Calculated properties

r2SCAN+rVV10 predicts that tin-119 Mössbauer spectra of SnMnCaBr6 [P-31c, no. 163] has an isomer shift (IS) at the Sn site relative to CaSnO3 or SnO2 of 4.23 mm/s, a QS(Sn) of -0.02 mm/s, a Vzz at the Sn nucleus of 0.23 ×10²¹ V/m² and a Sn quadrupolar asymmetry parameter ηQ of 0.00.